First-principles data

InP, complex of a P vacancy defect and N substituting for P (v(P)–N(P)), charge +1, atom: In with 1 N at 2.18 Å and 2 P at 2.53 to 2.54 Å, 2.2 Å from the defect; HSE06 ΔSCF on r2SCAN geometries (remark: such values missed their lab check, which had only other elements; one k-point can split like atoms by about 0.3 eV); core-level In 3d binding-energy shift (relative to the perfect crystal): 0.98 eV
amorphous In-Ga-Zn oxide (In:Ga:Zn = 5:1:6), In atom (with a share of the trapped electrons; neighbours O at 2.10, 2.29 and 2.31 Å; nearest metal In at 3.26 Å; 1.68 Å from the defect) at an O vacancy with one H 3.2 Å away (charge -1; as H on metal; the missing O was bonded to 1 In, 1 Ga and 1 Zn; the metals nearest to the vacant site are In at 1.7 Å, In at 2.0 Å, In at 2.3 Å, Zn at 2.3 Å and Zn at 3.7 Å); HSE06 ΔSCF on r2SCAN geometries (remark: not checked against measurements; a learned potential made the glass; the structure isn't a minimum in HSE06; metals trap two of the electrons, and in HSE06 such forms are almost never as stable as charge +1; without the cell's charged background, about 0.2 eV higher per unit of positive charge); core-level In 3d binding-energy shift (relative to its element's mean in the defect-free film): -0.33 eV
amorphous ternary oxide containing indium and zinc in a mole ratio of 5 to 1, nearest metal to an H on metal at interstitial H (charge -1); HSE06 ΔSCF on r2SCAN geometries (remark: not checked against measurements; a learned potential made the glass; without the cell's charged background, about 0.2 eV higher per unit of positive charge; some sites aren't minima in HSE06; some sites include a lasting rearrangement of the glass; most sites probably have a lower form); core-level In 3d binding-energy shift (relative to its element's mean in the defect-free film, mean over 25 sites where that is In): -0.11 eV; core-level In 3d binding-energy shift (relative to its element's mean in the defect-free film, lowest of 25 sites where that is In): -0.80 eV; core-level In 3d binding-energy shift (relative to its element's mean in the defect-free film, highest of 25 sites where that is In): 0.32 eV; core-level In 3d binding-energy shift (relative to its element's mean in the defect-free film, mean over the 6 sites where it's bonded to 4 O and 1 H): -0.12 eV; core-level In 3d binding-energy shift (relative to its element's mean in the defect-free film, mean over the 18 sites where it's bonded to 5 O and 1 H): -0.11 eV